Relaxed structures from a DFT study of these cases:
- an O vacancy with added F near the interface of HfO2 on Si(001)
- an O vacancy near the interface of HfO2 on Si(001)

They can include metastable forms and reference structures, such as a clean host or a free molecule. Learned potentials proposed many of the starting structures, and made any amorphous part.

A periodic cell (FH4Hf39O89Si104, net moment 1 μB), relaxed in r2SCAN:
237
Lattice="10.8885 0 0 0 10.8885 0 -0.3885 -0.5417 31.6355" pbc="T T T"
O 1.324 9.343 0.148
O 1.203 4.149 0.251
Si 7.63 8.367 0.374
Si 0.158 10.476 0.407
Si 5.345 10.693 0.421
Si 2.407 3.065 0.544
Si 7.441 3.168 0.728
Si 5.827 4.966 0.721
Si 10.875 5.18 0.654
Si 2.384 8.213 0.688
Si 1.236 1.307 1.683
Si 9.319 9.467 1.687
Si 6.53 1.322 1.83
Si 9.307 4.012 1.919
Si 3.974 4.098 1.929
Si 6.695 6.784 1.895
Si 3.922 9.489 1.882
Si 1.14 6.738 1.974
Si 8.009 -0.03 3.108
Si 2.551 0.008 3.182
Si 10.726 2.595 3.151
Si 5.284 8.115 3.232
Si 10.625 8.144 3.202
Si 5.218 2.646 3.281
Si 2.588 5.434 3.279
Si 8.055 5.459 3.294
Si 9.354 1.291 4.545
Si 1.194 4.006 4.539
Si 1.156 9.513 4.525
Si 6.667 9.506 4.534
Si 3.878 1.306 4.635
Si 6.632 4.05 4.576
Si 3.916 6.795 4.632
Si 9.385 6.793 4.659
Si 5.294 -0.051 5.928
Si 10.7 -0.047 5.931
Si 8.009 2.678 5.913
Si 10.762 5.391 5.937
Si 2.522 8.16 5.928
Si 2.529 2.685 5.963
Si 5.276 5.405 5.959
Si 7.991 8.158 5.952
Si 1.165 1.319 7.3
Si 6.646 1.319 7.299
Si 3.908 4.045 7.324
Si 9.374 4.04 7.277
Si 1.209 6.764 7.318
Si 6.64 6.784 7.3
Si 3.914 9.49 7.285
Si 9.356 9.493 7.327
Si 2.554 -0.034 8.63
Si 8.023 5.419 8.624
Si 7.995 -0.036 8.684
Si 5.282 2.677 8.668
Si 10.716 2.691 8.658
Si 2.565 5.412 8.696
Si 5.261 8.124 8.652
Si 10.718 8.12 8.673
Si 3.889 1.313 10.018
Si 9.367 1.341 10.027
Si 1.186 4.037 10.044
Si 6.667 4.074 9.987
Si 9.365 6.745 10.038
Si 1.219 9.49 10.005
Si 6.607 9.481 10.03
Si 3.944 6.767 10.052
Si -0.127 -0.016 11.346
Si 5.232 -0.044 11.381
Si 2.548 2.669 11.401
Si 8.024 2.742 11.353
Si 5.315 5.387 11.387
Si 10.738 5.403 11.415
Si 2.573 8.138 11.376
Si 7.954 8.08 11.364
Si 6.582 1.42 12.628
Si 9.36 9.484 12.594
Si 3.949 4.017 12.734
Si 1.268 6.748 12.743
Si 1.198 1.318 12.802
Si 9.38 4.05 12.8
Si 6.639 6.717 12.813
Si 3.894 9.479 12.796
Si 7.991 0.04 13.789
Si 10.706 8.135 13.93
Si 5.277 2.678 14.126
Si 2.668 5.394 14.101
Si 5.235 8.074 14.136
Si 2.55 -0.033 14.184
Si -0.116 2.72 14.179
Si 8.014 5.359 14.201
Si 6.691 9.596 15.144
Si 9.229 1.312 15.292
Si 9.503 6.757 15.389
Si 1.124 9.413 15.402
Si 1.329 4.087 15.537
Si 3.969 1.294 15.569
Si 6.607 4 15.592
Si 3.948 6.712 15.638
Si 8.152 8.339 16.376
Si 10.34 10.599 16.511
Si 2.001 7.622 16.622
Si 5.554 -0.028 16.732
Si 0.361 5.877 16.705
Si 7.673 2.267 16.776
Si 2.945 2.968 16.894
Si 5.175 5.188 17.076
O 9.204 9.477 17.191
O 7.05 7.622 17.31
O 6.625 1.087 17.361
O 4.058 4.024 17.605
O 10.612 0.427 17.992
H 8.372 2.817 17.968
H 2.184 8.105 18.015
O 4.986 9.87 17.963
O -0.012 5.439 18.23
O 2.431 2.346 18.343
O 5.79 5.732 18.514
Hf 6.015 7.965 18.956
Hf 9.247 10.212 19.257
Hf 1.003 1.385 19.41
O 7.702 8.997 19.399
O 1.677 10.282 19.511
O 3.911 7.821 19.551
Hf 3.639 9.809 19.645
F 4.316 1.029 19.782
O 10.613 2.845 19.793
O 8.12 0.887 19.874
Hf 10.126 4.865 19.948
O 8.578 6.152 19.87
O 5.904 2.925 20.069
Hf 3.861 3.243 20.174
O 10.095 8.753 20.314
Hf 6.823 4.949 20.406
O 2.446 4.618 20.482
O 8.492 3.756 20.593
O 5.438 9.786 20.594
O 6.502 7.122 20.699
O 10.512 0.385 20.757
Hf 6.317 0.894 20.77
O 2.144 1.966 21.012
O 4.797 5.052 21.002
Hf 3.313 6.61 21.153
Hf 8.351 7.848 21.155
Hf 9.247 2.017 21.354
Hf 0.848 9.605 21.475
O 0.328 5.29 21.554
O 1.52 7.669 21.569
O 2.96 10.11 21.583
O 7.561 9.952 21.885
O 7.35 1.928 22.17
O 3.983 2.929 22.221
Hf 1.656 3.825 22.308
O 4.421 7.688 22.302
O 9.133 6.388 22.428
O 6.892 4.975 22.454
O 5.217 0.535 22.595
O -0.219 2.834 22.555
Hf 5.665 9.159 22.749
Hf 3.172 0.878 22.758
O 3.035 5.455 22.934
O 10.194 8.774 22.867
Hf 0.157 6.787 23.005
O 1.101 -0.207 23.238
Hf 5.019 4.543 23.204
O 7.391 7.989 23.208
O 9.237 0.761 23.388
O 2.02 2.279 23.682
Hf 8.6 9.762 23.708
Hf 7.83 6.024 24.011
Hf 0.195 1.486 24.102
Hf 6.792 1.512 24.092
O 0.867 5.051 24.06
O 6.008 3.27 24.341
O 1.648 7.741 24.341
O 6.636 10.383 24.415
O 3.316 -0.243 24.482
O 5.727 6.008 24.501
O 9.944 6.672 24.84
O 4.959 8.606 24.751
Hf 2.623 6.001 24.966
O 3.674 4.248 25.097
O 8.543 4.442 25.213
Hf 1.666 9.582 25.28
O 0.245 2.875 25.542
O 5.125 1.374 25.591
O 8.841 9.638 25.694
O 0.737 0.415 25.79
O 7.994 1.533 25.755
Hf 10.516 4.824 25.777
O 7.653 7.079 25.813
Hf 4.79 10.3 25.9
Hf 5.677 7.276 26.093
Hf 4.366 3.006 26.442
O 3.667 6.849 26.492
O 1.415 5.683 26.556
Hf 9.413 7.793 26.569
O 0.346 8.732 26.712
O 3.056 9.513 26.784
Hf 7.803 3.3 26.858
O 5.945 4.189 26.889
O 6.225 9.212 27.045
Hf 8.012 -0.129 27.323
Hf 0.481 1.844 27.37
O 2.501 2.711 27.362
O 9.782 3.408 27.358
O 9.887 6.016 27.51
O 4.5 0.338 27.943
O 9.822 0.516 27.862
O 7.101 1.703 28.02
Hf 2.362 6.692 28.141
O 6.129 6.741 28.102
O 8.906 8.921 28.209
O 1.437 0.239 28.548
O 7.831 4.332 28.742
O 3.686 5.288 28.676
Hf -0.068 9.741 28.705
O 4.742 2.956 28.764
Hf 3.126 9.953 28.825
Hf 5.863 4.899 28.887
Hf 10.096 4.65 29.03
O 1.632 8.486 28.993
O 0.527 2.994 29.098
O 6.93 -0.446 29.191
Hf 2.499 3.635 29.182
O 1.209 5.391 29.186
O 4.341 8.408 29.199
Hf 6.336 8.479 29.192
Hf 5.645 1.174 29.294
O 7.475 7.347 30.474
O 10.214 10.256 30.521
O 4.41 -0.065 30.622
O 2.784 2.42 30.74
O 5.365 4.866 30.796
H 7.242 2.29 30.873
O 9.778 5.127 30.919
H 2.647 6.998 31.162
O 6.065 8.996 31.546

A periodic cell (FH4Hf39O89Si104, charge +1), relaxed in r2SCAN:
237
Lattice="10.8885 0 0 0 10.8885 0 -0.3885 -0.5417 31.6355" pbc="T T T"
O 1.322 9.342 0.141
O 1.202 4.144 0.248
Si 7.632 8.362 0.365
Si 0.158 10.476 0.4
Si 5.347 10.688 0.413
Si 2.409 3.062 0.533
Si 10.876 5.178 0.647
Si 7.442 3.167 0.713
Si 5.826 4.962 0.713
Si 2.384 8.21 0.671
Si 1.238 1.305 1.671
Si 9.319 9.464 1.675
Si 6.532 1.321 1.815
Si 9.306 4.008 1.906
Si 3.974 4.095 1.918
Si 6.696 6.78 1.884
Si 3.922 9.484 1.868
Si 1.143 6.736 1.96
Si 8.009 -0.033 3.091
Si 10.727 2.591 3.134
Si 2.552 0.004 3.166
Si 5.283 8.111 3.216
Si 10.625 8.141 3.186
Si 5.22 2.643 3.265
Si 2.589 5.432 3.264
Si 8.056 5.455 3.279
Si 9.354 1.288 4.525
Si 1.192 4.004 4.519
Si 1.156 9.51 4.506
Si 6.667 9.504 4.514
Si 3.879 1.303 4.615
Si 6.631 4.048 4.557
Si 3.915 6.793 4.614
Si 9.386 6.79 4.64
Si 5.294 -0.054 5.908
Si 10.7 -0.05 5.91
Si 2.529 2.683 5.94
Si 8.008 2.675 5.893
Si 5.274 5.401 5.938
Si 10.761 5.388 5.917
Si 2.52 8.158 5.908
Si 7.99 8.155 5.93
Si 1.165 1.318 7.276
Si 6.645 1.318 7.277
Si 3.906 4.042 7.301
Si 9.371 4.039 7.255
Si 1.207 6.762 7.295
Si 6.638 6.782 7.276
Si 3.912 9.49 7.262
Si 9.355 9.49 7.302
Si 2.553 -0.034 8.608
Si 5.28 2.675 8.647
Si 10.716 2.69 8.634
Si 8.018 5.416 8.602
Si 5.259 8.123 8.628
Si 7.995 -0.038 8.662
Si 2.563 5.409 8.674
Si 10.716 8.118 8.651
Si 3.888 1.312 9.996
Si 9.367 1.34 10.001
Si 1.184 4.034 10.021
Si 6.663 4.071 9.966
Si 9.359 6.744 10.011
Si 3.941 6.766 10.026
Si 1.217 9.49 9.979
Si 6.605 9.478 10.005
Si -0.126 -0.016 11.328
Si 8.024 2.739 11.335
Si 7.949 8.077 11.347
Si 5.231 -0.046 11.364
Si 2.546 2.669 11.384
Si 5.31 5.387 11.369
Si 10.728 5.399 11.393
Si 2.571 8.14 11.355
Si 6.584 1.417 12.612
Si 9.355 9.486 12.573
Si 3.939 4.025 12.718
Si 1.252 6.757 12.714
Si 1.197 1.318 12.785
Si 9.374 4.048 12.784
Si 6.632 6.716 12.796
Si 3.891 9.477 12.777
Si 7.989 0.037 13.798
Si 10.699 8.14 13.936
Si 5.276 2.686 14.12
Si 2.652 5.402 14.098
Si 5.229 8.075 14.129
Si 2.551 -0.035 14.177
Si -0.12 2.719 14.168
Si 8.007 5.357 14.195
Si 6.691 9.582 15.146
Si 9.238 1.311 15.294
Si 9.492 6.752 15.392
Si 1.13 9.413 15.406
Si 1.321 4.079 15.53
Si 3.968 1.296 15.557
Si 6.606 4.004 15.595
Si 3.938 6.721 15.634
Si 8.145 8.333 16.404
Si 10.343 10.597 16.533
Si 1.994 7.62 16.644
Si 5.549 -0.031 16.739
Si 0.351 5.864 16.72
Si 7.677 2.268 16.789
Si 2.939 2.96 16.898
Si 5.168 5.195 17.087
O 9.202 9.474 17.193
O 6.63 1.083 17.349
O 7.027 7.627 17.318
O 4.049 4.026 17.581
O 10.604 0.43 18.001
H 8.37 2.816 17.983
H 2.158 8.083 18.043
O 4.972 9.879 17.959
O -0.01 5.435 18.241
O 2.422 2.331 18.33
O 5.775 5.735 18.52
Hf 6.009 7.969 18.99
Hf 9.248 10.213 19.279
Hf 1.006 1.388 19.43
O 7.709 8.992 19.4
O 3.905 7.822 19.549
O 1.673 10.28 19.508
Hf 3.633 9.812 19.659
F 4.322 1.025 19.786
O 10.611 2.845 19.795
O 8.121 0.89 19.877
O 8.576 6.145 19.867
Hf 10.124 4.862 19.97
O 5.914 2.923 20.07
Hf 3.876 3.237 20.212
O 10.101 8.748 20.317
Hf 6.828 4.941 20.428
O 2.453 4.612 20.489
O 8.498 3.754 20.616
O 5.446 9.769 20.583
O 6.507 7.116 20.714
O 10.512 0.382 20.765
Hf 6.322 0.88 20.783
O 2.151 1.963 21.019
O 4.803 5.046 21.017
Hf 3.31 6.605 21.163
Hf 8.36 7.846 21.167
Hf 9.247 2.01 21.374
Hf 0.848 9.6 21.485
O 0.336 5.29 21.56
O 1.524 7.667 21.572
O 2.96 10.104 21.586
O 7.568 9.949 21.88
O 7.346 1.922 22.181
O 3.995 2.919 22.239
Hf 1.657 3.826 22.323
O 4.422 7.687 22.301
O 9.138 6.381 22.426
O 6.898 4.965 22.467
O 5.215 0.514 22.593
O -0.215 2.835 22.56
Hf 3.171 0.867 22.774
Hf 5.671 9.151 22.759
O 3.037 5.455 22.94
O 10.195 8.771 22.866
Hf 0.161 6.786 23.014
O 1.105 -0.206 23.238
Hf 5.022 4.545 23.224
O 7.402 7.989 23.211
O 9.245 0.761 23.383
O 2.023 2.277 23.688
Hf 8.603 9.764 23.715
Hf 7.839 6.022 24.019
Hf 0.197 1.486 24.111
Hf 6.793 1.511 24.107
O 0.871 5.049 24.064
O 1.649 7.741 24.343
O 6.008 3.27 24.36
O 6.646 10.38 24.413
O 3.316 -0.248 24.49
O 5.736 6.011 24.504
O 9.945 6.671 24.841
O 4.965 8.608 24.75
Hf 2.625 6.004 24.975
O 3.679 4.253 25.099
O 8.549 4.44 25.215
Hf 1.665 9.577 25.292
O 0.251 2.876 25.547
O 5.128 1.367 25.591
O 8.85 9.639 25.696
O 0.738 0.413 25.793
O 8.004 1.534 25.755
Hf 10.521 4.823 25.783
O 7.659 7.08 25.816
Hf 4.789 10.296 25.909
Hf 5.683 7.277 26.097
Hf 4.376 3.007 26.442
O 3.672 6.854 26.493
O 1.419 5.686 26.561
Hf 9.416 7.792 26.576
O 0.35 8.728 26.719
O 3.057 9.511 26.791
Hf 7.809 3.303 26.864
O 5.951 4.194 26.89
O 6.227 9.211 27.046
Hf 8.019 -0.128 27.327
Hf 0.487 1.844 27.376
O 2.509 2.713 27.358
O 9.788 3.409 27.361
O 9.891 6.015 27.512
O 4.502 0.337 27.944
O 9.826 0.518 27.864
O 7.102 1.702 28.016
Hf 2.37 6.699 28.147
O 6.135 6.742 28.1
O 8.909 8.923 28.211
O 1.44 0.241 28.55
O 7.835 4.331 28.744
O 3.694 5.292 28.673
Hf -0.064 9.742 28.707
O 4.747 2.958 28.76
Hf 3.128 9.955 28.834
Hf 5.87 4.902 28.886
Hf 10.106 4.652 29.032
O 1.635 8.491 29
O 0.536 2.997 29.099
O 6.932 -0.445 29.191
Hf 2.51 3.638 29.176
O 1.216 5.394 29.188
O 4.34 8.402 29.195
Hf 6.336 8.48 29.189
Hf 5.648 1.175 29.292
O 7.476 7.342 30.467
O 10.21 10.261 30.519
O 4.408 -0.07 30.617
O 2.79 2.418 30.733
O 5.36 4.866 30.792
H 7.25 2.29 30.861
O 9.777 5.13 30.918
H 2.648 6.995 31.147
O 6.067 8.992 31.543

A periodic cell (FH4Hf39O89Si104, charge +1), relaxed in r2SCAN:
237
Lattice="10.8885 0 0 0 10.8885 0 -0.3885 -0.5417 31.6355" pbc="T T T"
O 1.32 9.372 0.139
O 1.207 4.196 0.245
Si 7.636 8.387 0.39
Si 0.142 10.491 0.407
Si 5.35 10.712 0.41
Si 2.38 3.081 0.568
Si 10.856 5.206 0.641
Si 7.432 3.193 0.725
Si 5.819 4.992 0.722
Si 2.377 8.239 0.678
Si 1.209 1.329 1.688
Si 9.313 9.493 1.701
Si 6.522 1.348 1.825
Si 9.297 4.038 1.916
Si 3.963 4.126 1.925
Si 6.684 6.81 1.899
Si 3.916 9.517 1.868
Si 1.122 6.769 1.958
Si 8.001 0.003 3.107
Si 2.545 0.037 3.171
Si 10.711 2.624 3.153
Si 5.273 8.148 3.226
Si 10.621 8.172 3.203
Si 5.212 2.678 3.274
Si 2.574 5.469 3.265
Si 8.049 5.489 3.29
Si 9.34 1.325 4.544
Si 1.183 4.042 4.528
Si 1.151 9.547 4.518
Si 6.656 9.54 4.526
Si 3.868 1.341 4.624
Si 6.623 4.084 4.568
Si 3.901 6.83 4.619
Si 9.376 6.825 4.654
Si 5.285 -0.014 5.919
Si 10.694 -0.011 5.921
Si 7.998 2.716 5.908
Si 5.264 5.443 5.945
Si 10.754 5.426 5.93
Si 2.514 8.197 5.919
Si 7.982 8.195 5.943
Si 2.52 2.724 5.95
Si 1.156 1.361 7.287
Si 6.635 1.36 7.29
Si 3.898 4.086 7.31
Si 9.364 4.08 7.268
Si 1.2 6.804 7.306
Si 6.626 6.824 7.287
Si 3.904 9.531 7.274
Si 9.347 9.533 7.313
Si 2.547 0.013 8.618
Si 10.708 2.733 8.649
Si 8.01 5.46 8.611
Si 5.251 8.169 8.643
Si 7.989 0.008 8.675
Si 5.273 2.722 8.657
Si 2.558 5.455 8.685
Si 10.71 8.163 8.66
Si 3.883 1.361 10.007
Si 9.357 1.386 10.021
Si 1.18 4.079 10.03
Si 6.657 4.118 9.976
Si 3.934 6.814 10.043
Si 9.35 6.792 10.018
Si 1.209 9.54 9.987
Si 6.597 9.531 10.019
Si -0.129 0.032 11.343
Si 5.228 0.012 11.381
Si 2.546 2.72 11.395
Si 8.009 2.786 11.354
Si 5.309 5.435 11.381
Si 10.722 5.447 11.395
Si 7.943 8.129 11.354
Si 2.565 8.2 11.366
Si 6.568 1.476 12.649
Si 9.347 9.534 12.584
Si 3.946 4.069 12.733
Si 1.241 6.812 12.712
Si 1.203 1.366 12.795
Si 9.367 4.101 12.787
Si 6.629 6.772 12.807
Si 3.885 9.54 12.791
Si 7.982 0.085 13.813
Si 10.687 8.184 13.945
Si 2.658 5.468 14.08
Si 5.226 8.138 14.136
Si 2.561 0.032 14.206
Si 5.255 2.738 14.179
Si -0.123 2.77 14.16
Si 8.006 5.413 14.202
Si 6.678 9.642 15.17
Si 9.238 1.371 15.296
Si 9.473 6.807 15.414
Si 1.128 9.46 15.392
Si 1.313 4.155 15.491
Si 3.945 1.351 15.645
Si 6.612 4.09 15.623
Si 3.928 6.785 15.629
Si 8.121 8.383 16.429
Si 10.344 -0.251 16.509
Si 1.988 7.684 16.643
Si 0.363 5.921 16.702
Si 5.569 0.025 16.795
Si 7.691 2.346 16.793
Si 2.897 3.082 16.912
Si 5.167 5.303 17.11
O 9.198 9.528 17.192
O 6.648 1.167 17.353
O 7.038 7.717 17.402
O 4.087 4.088 17.552
O 10.637 0.453 17.982
H 8.407 2.886 17.978
H 2.147 8.136 18.043
O 5.123 9.906 18.048
F 2.767 0.311 18.095
O 0.082 5.429 18.229
O 2.329 2.698 18.423
O 5.685 5.907 18.561
Hf 5.938 8.065 19.04
Hf 9.279 10.236 19.26
Hf 1.079 1.31 19.363
O 7.698 9.074 19.484
O 3.804 7.936 19.602
Hf 3.575 10.048 19.647
O 1.512 10.153 19.73
O 8.136 0.908 19.842
O 10.632 2.8 19.752
O 8.72 6.209 19.816
O 5.794 3.528 19.905
Hf 10.22 4.826 19.932
Hf 3.914 3.075 19.972
O 4.52 1.039 20.074
O 10.11 8.749 20.283
Hf 6.958 5.068 20.369
O 3.053 4.787 20.534
O 8.545 3.826 20.625
O 6.555 7.115 20.716
O 5.388 9.585 20.683
O 10.487 0.405 20.788
Hf 6.395 0.522 20.832
O 2.156 2.03 20.989
Hf 3.162 6.758 21.16
Hf 8.452 7.835 21.152
Hf 9.242 2.037 21.329
O 0.574 5.232 21.446
Hf 0.772 9.6 21.548
O 1.453 7.67 21.654
O 2.906 10.143 21.67
O 7.546 9.932 21.926
O 7.295 1.91 22.076
O 4.088 2.954 22.217
Hf 1.809 3.759 22.327
O 4.439 7.561 22.332
O 6.593 5.043 22.353
O 9.121 6.182 22.392
O -0.176 2.798 22.548
O 5.324 0.407 22.709
Hf 3.338 0.895 22.704
O 10.033 8.601 22.764
Hf 5.67 9.009 22.805
O 3.134 5.383 22.981
Hf 0.126 6.673 23.022
O 7.422 7.928 23.217
O 0.871 -0.393 23.406
O 9.141 0.779 23.422
Hf 5.027 4.36 23.46
O 2.054 2.176 23.648
Hf 8.614 9.717 23.751
Hf 6.897 1.433 24.033
O 0.896 4.982 24.037
Hf 7.782 5.979 24.012
Hf 0.189 1.452 24.105
O 3.284 -0.255 24.444
O 6.337 3.27 24.426
O 1.629 7.665 24.359
O 6.712 10.319 24.506
O 5.723 5.963 24.585
O 9.945 6.628 24.825
O 4.943 8.586 24.75
Hf 2.643 5.957 24.977
O 3.715 4.126 25.194
O 8.564 4.443 25.189
Hf 1.641 9.563 25.273
O 5.117 1.4 25.501
O 0.27 2.839 25.541
O 8.934 9.608 25.698
O 0.754 0.407 25.841
O 8.045 1.468 25.769
Hf 10.519 4.771 25.777
O 7.652 7.075 25.783
Hf 4.788 10.322 25.853
Hf 5.674 7.283 26.142
O 1.413 5.623 26.543
O 3.657 6.824 26.501
Hf 4.314 2.862 26.618
Hf 9.426 7.751 26.579
O 0.365 8.666 26.739
Hf 7.74 3.268 26.767
O 3.081 9.52 26.767
O 5.871 4.13 26.918
O 6.217 9.218 27.036
Hf 8.001 -0.14 27.294
O 9.727 3.359 27.32
Hf 0.433 1.811 27.394
O 2.43 2.691 27.45
O 9.873 5.966 27.487
O 4.473 0.431 27.888
O 9.801 0.468 27.889
O 7.056 1.692 27.973
Hf 2.302 6.653 28.135
O 6.128 6.731 28.113
O 8.883 8.868 28.206
O 1.414 0.212 28.574
O 7.8 4.315 28.703
O 3.626 5.273 28.712
Hf -0.076 9.708 28.727
O 4.721 2.948 28.831
Hf 3.133 9.947 28.784
Hf 5.833 4.882 28.886
Hf 9.988 4.605 29.018
O 1.662 8.472 28.996
O 0.431 2.977 29.13
O 6.939 -0.438 29.18
Hf 2.392 3.647 29.248
O 1.13 5.383 29.181
O 4.402 8.474 29.213
Hf 6.386 8.484 29.202
Hf 5.648 1.167 29.302
O 7.504 7.361 30.498
O 10.175 10.244 30.523
O 4.424 -0.037 30.614
O 2.739 2.403 30.761
O 5.375 4.899 30.799
H 7.233 2.316 30.868
O 9.733 5.117 30.91
H 2.641 7.017 31.156
O 6.083 9.021 31.55

A periodic cell (FH4Hf39O89Si104, charge +1), relaxed in HSE06:
237
Lattice="10.8885 0 0 0 10.8885 0 -0.3885 -0.5417 31.6355" pbc="T T T"
O 1.321 9.349 0.179
O 1.19 4.141 0.289
Si 7.626 8.377 0.392
Si 0.158 10.483 0.418
Si 5.349 10.699 0.437
Si 2.401 3.068 0.562
Si 5.825 4.965 0.741
Si 10.87 5.181 0.668
Si 2.378 8.22 0.711
Si 7.436 3.174 0.762
Si 1.231 1.311 1.696
Si 9.317 9.475 1.698
Si 6.526 1.325 1.851
Si 9.302 4.02 1.936
Si 3.97 4.1 1.942
Si 6.689 6.79 1.905
Si 3.92 9.497 1.894
Si 1.133 6.74 1.986
Si 8.007 -0.027 3.116
Si 2.546 0.013 3.188
Si 10.722 2.598 3.156
Si 5.277 8.119 3.237
Si 10.616 8.147 3.206
Si 5.21 2.648 3.289
Si 2.583 5.437 3.284
Si 8.048 5.466 3.299
Si 9.349 1.295 4.545
Si 1.188 4.009 4.537
Si 1.15 9.515 4.521
Si 6.662 9.508 4.532
Si 3.87 1.31 4.637
Si 6.625 4.054 4.571
Si 3.909 6.799 4.631
Si 9.377 6.798 4.66
Si 5.288 -0.05 5.921
Si 10.694 -0.046 5.923
Si 8 2.681 5.905
Si 10.755 5.392 5.929
Si 2.512 8.162 5.92
Si 7.983 8.161 5.947
Si 2.521 2.689 5.957
Si 5.267 5.406 5.951
Si 1.158 1.321 7.287
Si 6.638 1.322 7.286
Si 3.9 4.047 7.312
Si 9.364 4.042 7.263
Si 1.2 6.766 7.305
Si 6.63 6.785 7.287
Si 3.906 9.492 7.271
Si 9.349 9.495 7.314
Si 2.546 -0.032 8.613
Si 10.707 2.692 8.64
Si 8.011 5.418 8.607
Si 5.251 8.125 8.634
Si 7.987 -0.034 8.669
Si 5.274 2.678 8.653
Si 2.556 5.412 8.681
Si 10.709 8.12 8.657
Si 3.882 1.313 9.998
Si 9.36 1.342 10.005
Si 1.177 4.035 10.022
Si 6.657 4.073 9.968
Si 9.352 6.744 10.013
Si 3.934 6.768 10.03
Si 1.211 9.492 9.982
Si 6.597 9.481 10.007
Si -0.134 -0.016 11.326
Si 8.018 2.741 11.334
Si 7.94 8.077 11.342
Si 5.224 -0.046 11.363
Si 2.537 2.667 11.379
Si 5.303 5.387 11.366
Si 10.721 5.399 11.392
Si 2.564 8.142 11.355
Si 6.579 1.416 12.607
Si 9.348 9.483 12.565
Si 3.931 4.021 12.708
Si 1.245 6.757 12.709
Si 1.189 1.317 12.779
Si 9.368 4.048 12.78
Si 6.625 6.717 12.79
Si 3.884 9.478 12.774
Si 7.982 0.032 13.788
Si 10.69 8.138 13.927
Si 5.268 2.684 14.108
Si 2.644 5.398 14.084
Si 5.221 8.073 14.121
Si 2.542 -0.036 14.17
Si -0.127 2.717 14.16
Si 7.999 5.359 14.185
Si 6.682 9.581 15.138
Si 9.233 1.305 15.281
Si 9.482 6.753 15.381
Si 1.12 9.407 15.394
Si 3.961 1.297 15.542
Si 1.314 4.078 15.515
Si 6.596 4.005 15.576
Si 3.93 6.711 15.614
Si 8.139 8.337 16.396
Si 10.335 10.592 16.529
Si 1.985 7.607 16.619
Si 5.539 -0.029 16.727
Si 0.339 5.858 16.704
Si 7.667 2.268 16.758
Si 2.933 2.96 16.882
Si 5.159 5.193 17.073
O 9.194 9.475 17.189
O 6.619 1.089 17.318
O 7.024 7.641 17.316
O 4.042 4.025 17.555
O 10.603 0.417 17.997
H 8.359 2.809 17.954
H 2.161 8.061 18.018
O 4.966 9.891 17.955
O -0.028 5.429 18.221
O 2.41 2.327 18.305
O 5.765 5.735 18.505
Hf 6.01 7.967 18.989
Hf 9.247 10.211 19.278
Hf 1.012 1.388 19.424
O 7.713 8.983 19.41
O 1.679 10.285 19.508
O 3.905 7.835 19.552
Hf 3.641 9.823 19.665
F 4.328 1.034 19.794
O 10.614 2.841 19.798
O 8.121 0.881 19.889
O 8.582 6.139 19.886
Hf 10.128 4.857 19.962
O 5.912 2.924 20.1
Hf 3.881 3.247 20.236
O 10.096 8.755 20.327
Hf 6.832 4.939 20.444
O 2.459 4.623 20.504
O 8.505 3.751 20.613
O 5.449 9.777 20.588
O 6.51 7.106 20.704
O 10.517 0.383 20.756
Hf 6.326 0.877 20.803
O 2.16 1.976 21.01
O 4.806 5.051 21.029
Hf 3.315 6.614 21.17
Hf 8.357 7.842 21.17
Hf 9.253 2.009 21.373
Hf 0.846 9.602 21.486
O 0.33 5.291 21.562
O 1.523 7.67 21.578
O 2.954 10.114 21.585
O 7.56 9.949 21.894
O 7.358 1.912 22.198
O 3.984 2.932 22.253
Hf 1.655 3.835 22.33
O 4.425 7.697 22.303
O 9.138 6.39 22.441
O 6.899 4.965 22.479
O 5.211 0.52 22.603
O -0.211 2.832 22.561
Hf 3.163 0.867 22.781
Hf 5.672 9.154 22.775
O 3.041 5.468 22.948
O 10.199 8.775 22.872
Hf 0.159 6.79 23.019
O 1.114 -0.2 23.241
Hf 5.02 4.554 23.237
O 7.402 7.991 23.213
O 9.263 0.751 23.387
O 2.02 2.279 23.685
Hf 8.602 9.765 23.719
Hf 7.843 6.024 24.033
Hf 0.2 1.488 24.114
Hf 6.778 1.514 24.12
O 0.875 5.057 24.07
O 5.987 3.267 24.373
O 1.643 7.744 24.352
O 6.648 10.383 24.417
O 3.322 -0.253 24.494
O 5.748 6.012 24.517
O 4.976 8.606 24.765
O 9.946 6.666 24.851
Hf 2.621 6.011 24.981
O 3.682 4.267 25.104
O 8.552 4.441 25.233
Hf 1.668 9.583 25.298
O 5.123 1.364 25.609
O 0.25 2.874 25.555
O 8.848 9.633 25.701
O 0.747 0.418 25.794
O 7.992 1.534 25.763
Hf 10.524 4.822 25.793
O 7.664 7.082 25.825
Hf 4.791 10.292 25.92
Hf 5.691 7.275 26.115
Hf 4.38 3.016 26.442
O 3.673 6.854 26.501
O 1.423 5.69 26.568
Hf 9.425 7.792 26.58
O 0.349 8.739 26.724
O 3.06 9.517 26.795
Hf 7.819 3.299 26.884
O 5.959 4.181 26.911
O 6.226 9.201 27.057
Hf 8.031 -0.133 27.337
Hf 0.498 1.843 27.38
O 2.52 2.713 27.367
O 9.8 3.414 27.371
O 9.901 6.015 27.52
O 9.839 0.515 27.869
O 4.516 0.32 27.959
O 7.123 1.694 28.036
O 6.135 6.735 28.12
Hf 2.377 6.687 28.154
O 8.924 8.927 28.214
O 1.448 0.236 28.556
O 3.701 5.28 28.682
Hf -0.056 9.743 28.716
O 4.755 2.944 28.775
O 7.841 4.327 28.753
Hf 3.133 9.95 28.836
Hf 5.871 4.889 28.905
Hf 10.117 4.651 29.043
O 1.643 8.484 28.997
O 0.546 2.997 29.1
O 6.941 -0.455 29.194
Hf 2.517 3.631 29.191
O 1.229 5.384 29.198
O 4.345 8.408 29.214
Hf 6.335 8.476 29.204
Hf 5.662 1.164 29.299
O 7.469 7.359 30.497
O 10.227 10.258 30.533
O 4.427 -0.059 30.638
O 2.776 2.43 30.763
O 5.37 4.843 30.813
H 7.247 2.295 30.912
O 9.789 5.122 30.929
H 2.641 7.006 31.187
O 6.067 9.005 31.575
